DFT results

| crystal | symmetry | case | functional | ε⊥ (normal to the (001) plane) [%] |
|---|---|---|---|---|
| Sr2NbTiO6 | P4/mmm | +1.5% biaxial strain in the (001) plane | DFT-PBEsol | -0.736 |
| ordered Zn0.5Hg0.5I2 | #115 | (001)-plane biaxial strain: +2.4% | PBE+D3(BJ) | -3.188 |